Calculated properties

With r2SCAN meta-GGA, we obtain for tetragonal LaNdCu2O2Te2 (space group P4mm) a La 5d electron count per atom (filled states) of 1.4, a La 5d-band center vs. VBM (occupied states) of -4.41 eV, a La 4f electron count per atom (filled states) of 0.2, a La 4f-band center vs. VBM (occupied states) of -3.37 eV, a Nd 5d electron count per atom (filled states) of 1.4 and a Nd 5d-band center vs. VBM (occupied states) of -4.40 eV.